HSE06 predicts that Na3ScPa2Te6 (C2/m) has a calculated band gap of 0.00 eV.
r2SCAN+rVV10 predicts that TaCuPS$_5$ (P$\bar{1}$) has an E$_{hull}$ of 13 meV atom⁻¹, an E$_{coh}$ of 4.57 eV atom⁻¹, a density of 4.29 g/cm^3 and a SOC-corrected formation energy of -0.642 eV atom⁻¹.
r²SCAN predicts that Hg$_2$Sr (P6/mmm) has an absorption cross section per unit volume of a small sphere in water from 400 to 700 nm of 30 μm²/μm³ and an absorption cross section per unit volume of a small sphere in water from 700 to 1350 nm of 6.0 μm²/μm³.
r2SCAN shifted to the HSE06 gap predicts that AuNaC$_2$ (P4/mmm) has a calculated absorption onset energy minus bandgap of 1.09 eV, a photon energy hν at the 10 per micron onset of direct absorption of 3.17 eV, an optical absorption coefficient for vertical transitions at a wavelength of 589 nm of 0.00 per μm and a η$_{max}$ of an ideal 0.5 μm thick solar cell (direct transitions only) of 3.5 %.
r²SCAN gives AuGdOS (P222$_1$) a calculated band gap of 2.23 eV.
r²SCAN gives Sn$_7$Ag$_5$Ba (Imm2) an unscreened plasma frequency of 3.99 eV, a root-mean-square Fermi velocity of 6.64 ×10⁵ m/s, a product of electrical resistivity ρ and carrier mean free path λ of 22.0 ×10⁻¹⁶ Ω m², a lowest free-carrier plasma energy of 3.90 eV, a largest principal value of ω$_p$ of 4.05 eV and a ρλ product along the best axis of 21.1 ×10⁻¹⁶ Ω m².
r2SCAN shifted to the HSE06 gap with spin–orbit coupling predicts that SrBiBS4 (C2/m) has a refractive index n (λ → ∞) of 2.64, a clamped-ion dielectric permittivity ε(∞) of 6.98, an optical constant n at 589 nm of 2.98, a double refraction at long wavelengths of 0.457, an optical anisotropy Δn (589 nm) of 0.777 and a photon energy hν at the 1 per micron onset of direct absorption of 2.39 eV.
r²SCAN predicts that Y2RhZn6 (P-3m1) has a formation energy of -0.44 eV atom⁻¹.
r2SCAN+U predicts that TaCrLaCaO$_6$ (Pc) has a ratio of bulk modulus to shear modulus of 2.11, a speed of longitudinal sound waves of 5.66 km/s, a transverse wave speed c$_T$ of 3.05 km/s, an average sound velocity of 3.41 km/s, a θ$_{Debye}$ of 433 K and a theoretical minimum κ$_L$ of 1.2 W/m-K.
r2SCAN+rVV10 gives Y6Sb3As2Se (C2/m) a N_4d(E$_F$) of Y in states/(eV·Y atom) of 0.28, a N_5s(E$_F$) of Sb in states/(eV·Sb atom) of 0.001, a N_5p(E$_F$) of Sb in states/(eV·Sb atom) of 0.067, a N_4s(E$_F$) of As in states/(eV·As atom) of 0.001, a N_4p(E$_F$) of As in states/(eV·As atom) of 0.049 and a N_4p(E$_F$) of Se in states/(eV·Se atom) of 0.038.
r²SCAN predicts that GaCu$_6$Y$_2$ (P$\bar{3}$m1) has a G of 29.2 GPa, a modulus of elasticity of 80.1 GPa, a Poisson ratio of 0.37, a density of 7.35 g/cm^3, a bulk modulus B of 105 GPa and a universal anisotropic index of 2.4.
r²SCAN gives Zn$_4$Au$_5$Zr (P4/mmm) a N_4d(E$_F$) of Zr in states/(eV·Zr atom) of 0.85, a N_5d(E$_F$) of Au in states/(eV·Au atom) of 0.068 and a N_3d(E$_F$) of Zn in states/(eV·Zn atom) of 0.005.
r²SCAN predicts that NiSc$_6$Se$_2$ (P$\bar{6}$2m) has a volume of 19.6 Å^3/atom.
r²SCAN predicts that TbAc2InO6 (P21/c) has a minimum indium–oxygen bond distance d$_{min}$ of 2.18 Å, a minimum terbium–oxygen bond distance d$_{min}$ of 2.26 Å and a minimum actinium–oxygen bond distance d$_{min}$ of 2.48 Å.
r²SCAN gives AlAgCsF$_6$ (Pnma) a net magnetic moment μ of 0.00 Bohr magnetons per atom.
r²SCAN gives BaYInO4 (P21/c) an avg. Bader charge (Ba) of 1.56 e, an avg. Bader charge (Y) of 2.20 e, an avg. Bader charge (In) of 1.92 e and an avg. Bader charge (O) of -1.42 e.
r²SCAN gives Zr$_5$La (P$\bar{6}$m2) a spectral width of the hyperbolic regime of 0.00 eV and a mean ε2 over 800–2500 nm (interband only, no Drude term) of 60.
r²SCAN gives V$_5$CdK$_4$O$_{15}$Cl (P4) an avg. Bader vol. (K) of 21.0 Å3, an avg. Bader vol. (Cd) of 14.8 Å3, an avg. Bader vol. (V) of 7.7 Å3, an avg. Bader vol. (O) of 18.1 Å3 and an avg. Bader vol. (Cl) of 31.6 Å3.
r2SCAN+rVV10 predicts that Cr$_2$PtO$_8$ (C2/m) has a ratio of bulk modulus to shear modulus of 1.52, a speed of longitudinal sound waves of 3.71 km/s, a transverse wave speed c$_T$ of 2.20 km/s, an average sound velocity of 2.44 km/s, a θ$_{Debye}$ of 312 K and a theoretical minimum κ$_L$ of 0.84 W/m-K.
r²SCAN predicts that Y5As2O10Cl (C2/m) has an avg. Bader vol. (Y) of 12.8 Å3, an avg. Bader vol. (As) of 13.7 Å3, an avg. Bader vol. (O) of 14.1 Å3 and an avg. Bader vol. (Cl) of 27.2 Å3.
r²SCAN predicts that Ga$_9$Pt$_2$Ho$_3$ (Immm) has an avg. Bader charge (Ho) of 1.56 e, an avg. Bader charge (Pt) of -1.45 e and an avg. Bader charge (Ga) of -0.20 e.
r²SCAN predicts that RhAsTe (Pca2$_1$) has a DOS effective mass m$_d$* of the conduction band of 1.9 m_e, an effective density of states in the conduction band at 300 K of 6.8e+19 cm^-3, an energy distance from the lowest conduction band to the next of 0.09 eV, a m$_h$* of 0.33 m_e, a hole DOS effective mass of 1.0 m_e and an effective density of states in the valence band at 300 K of 2.5e+19 cm^-3.
r²SCAN gives Ga$_2$RhNb (P4/mmm) a minimum rhodium–gallium bond distance d$_{min}$ of 2.58 Å and a minimum niobium–gallium bond distance d$_{min}$ of 2.82 Å.
r²SCAN gives CeSrRb$_2$O$_4$ (P2/m) a Rb 4p orbital occupancy per atom of 5.9, a centre of gravity of the occupied Rb 4p states with respect to the top of the valence band of -10.18 eV, a Ce 5d orbital occupancy per atom of 1.5, a centre of gravity of the occupied Ce 5d states with respect to the top of the valence band of -1.75 eV, a Ce 4f orbital occupancy per atom of 0.9 and a centre of gravity of the occupied Ce 4f states with respect to the top of the valence band of -0.66 eV.